First-principles data

Task: estimate the r2SCAN+D4 result for LiAuBr2 (R-3m, No. 166).
Answer: magnetic moment 0.00 μB per atom

Q: What does r2SCAN+rVV10 give for Mg(ClO2)2·6H2O (P4_2/nmc, No. 137)?
A: The magnetic moment is 0.00 μB per atom.

Task: estimate the r2SCAN+rVV10 result for KNi2S3 (R-3m, No. 166).
Answer: magnetic moment 0.00 μB per atom

Q: What does r2SCAN+rVV10 give for K3Tl7Cl10 (Cm, No. 8)?
A: The magnetic moment is 0.00 μB per atom.